## orthorhombic strontium bismuth tantalate (Cmc21), O-site P (P_O), Wyckoff 8b site, 1-fold coordinated by Ta, mean neighbour distance 1.89 Å
DFT-HSE06 results
nearest-neighbour P–O distance, charge state +7: 1.53 Å
magnitude of the P displacement from its lattice site for defect charge +7: 1.63 Å
nearest-neighbour P–Ta distance, charge state -1: 2.42 Å
magnitude of the P displacement from its lattice site for defect charge -1: 0.69 Å